{"compound": "NbRuGe", "space_group": "P-6m2, no. 187", "method": "LDA", "volume [Å³/atom]": 14.8}
{"compound": "Tl2GeClBr3", "space_group": "Immm, no. 71", "method": "rSCAN", "reflectance at 589 nm [%]": 20.32, "refractive index at 589 nm": 2.623, "extinction coefficient at 193 nm": 1.567}
{"compound": "ordered Al0.5Ga0.5N", "space_group": "R-3m, no. 166", "method": "RPA@r²SCAN", "energy of formation [eV/atom]": -0.78}
{"compound": "BaLaFe2O5", "space_group": "P4/mmm, no. 123", "system": "in the ferromagnetic phase", "method": "PBEsol", "volume [Å³/atom]": 12.7}